DFT results

* clean (110) face of GaAs, reaction AsH2C(CH3)3(g) → AsHC(CH3)3* + H* (dissociative adsorption; AsHC(CH3)3 goes to the Ga atom and H to the As atom) at two top atoms that face each other across a trough (bare Ga and bare As), 1.35 nm² cell: r2SCAN+rVV10 Bader charge of the reacting Ga atom at the transition state 0.70 e, Bader charge of the reacting H atom at the transition state 0.00 e